Simulation summary

r2SCAN+rVV10 predicts that the reaction SiF4(g) → SiF3* + F* (dissociative adsorption) at two bonded surface atoms (bare Ge and bare Ge) on otherwise H-covered Ge(110) (1.36 nm² cell) has a TS distance between the Si and Ge atoms that become bonded of 2.48 Å, a TS distance between the F and Ge atoms that become bonded of 2.63 Å, a transition-state interatomic distance of the Si–F bond broken in the reaction of 1.71 Å and a lower bound on the imaginary frequency of the transition state of 38 cm^-1.